a trigonal SrZn2P2(0001)/orthorhombic La2TiO5(001) heterostructure was studied in r2SCAN+rVV10 with HSE06 band edges, where its valence offset (film less substrate) equals 2.90 eV and its conduction offset (film less substrate) equals -0.748 eV.

Within r2SCAN+rVV10 with HSE06 band edges, Pm-3m SrZrO3(100) on Fd-3m Si(110), fit 2 is found to have a valence offset (film less substrate) of -3.97 eV and a conduction offset (film less substrate) of -0.238 eV.

an α-CdP2(110)/monoclinic Cu2SnS3(010) heterostructure was studied in r2SCAN+rVV10 with HSE06 band edges, where its valence offset (film less substrate) equals -0.786 eV and its conduction offset (film less substrate) equals 0.729 eV.

a tetragonal ZnSiAs2(100)/orthorhombic InPO4(011) heterostructure was studied in r2SCAN+rVV10 with HSE06 band edges, where its valence offset (film less substrate) equals 3.33 eV and its conduction offset (film less substrate) equals 0.496 eV.

Within r2SCAN+rVV10 with HSE06 band edges, a trigonal Ho2O2Se(0001)/cubic KBr(100) heterostructure (remark: 4f levels left out) is found to have a valence offset (film less substrate) of 2.38 eV and a conduction offset (film less substrate) of -0.172 eV.

a tetragonal MgF2(110)/zinc-blende AlSb(110) heterostructure was studied in r2SCAN+rVV10 with HSE06 band edges, where its valence offset (film less substrate) equals -6.72 eV and its conduction offset (film less substrate) equals 1.36 eV.

I-42d AgAlTe2(101) on R-3m AgInO2(01-12) was studied in r2SCAN+rVV10 with HSE06 band edges, where its valence offset (film less substrate) equals 1.29 eV and its conduction offset (film less substrate) equals 1.64 eV.

Within r2SCAN+rVV10 with HSE06 band edges, a cubic BaSnO3(100)/hexagonal InGaO3(11-20) heterostructure is found to have a valence offset (film less substrate) of -0.137 eV and a conduction offset (film less substrate) of -0.849 eV.